Mo3S4SeTe (Cm)
functional: PET-OMat-S+D3(BJ) (machine-learned potential)
remark: without LO-TO splitting
highest-frequency Γ mode without LO–TO splitting: 438 cm^-1

SnSi₂Ge₃ (Pmn2₁)
functional: PET-OMAD-S (machine-learned potential)
remark: without LO-TO splitting
highest-frequency Γ mode without LO–TO splitting: 385 cm^-1

CoFeNbSi (F4̄3m)
functional: GGA-PBEsol
remark: without LO-TO splitting
highest-frequency Γ mode without LO–TO splitting: 297 cm^-1

NiPdCo₂ (Pmmm)
functional: SevenNet-0 (machine-learned potential)
remark: without LO-TO splitting
highest-frequency Γ mode without LO–TO splitting: 258 cm^-1

CdGeN₂ (P3m1)
functional: GGA-PBEsol
remark: without LO-TO splitting
highest-frequency Γ mode without LO–TO splitting: 833 cm^-1

HfTiCN (P4/mmm)
functional: PET-MAD-S 1.6 (machine-learned potential)
remark: without LO-TO splitting
highest-frequency Γ mode without LO–TO splitting: 633 cm^-1

Ta₂AsP (P6̄m2)
functional: GGA-PBEsol
remark: without LO-TO splitting
highest-frequency Γ mode without LO–TO splitting: 381 cm^-1

Si₃C₂Ge (I4̄m2)
functional: GGA-PBEsol
remark: without LO-TO splitting
highest-frequency Γ mode without LO–TO splitting: 735 cm^-1

VTa₂CN₂ (Amm2)
functional: MACE-MPA-0 (machine-learned potential)
remark: without LO-TO splitting
highest-frequency Γ mode without LO–TO splitting: 591 cm^-1

Cu₃NiRu (I4mm)
functional: MACE-MPA-0 (machine-learned potential)
remark: without LO-TO splitting
highest-frequency Γ mode without LO–TO splitting: 241 cm^-1

Zr₃CN₂ (I4/mmm)
functional: PET-MAD-S 1.6 (machine-learned potential)
remark: without LO-TO splitting
highest-frequency Γ mode without LO–TO splitting: 532 cm^-1

BiSbSTe₂ (R3m)
functional: PBE+D3(BJ)
remark: without LO-TO splitting
highest-frequency Γ mode without LO–TO splitting: 203 cm^-1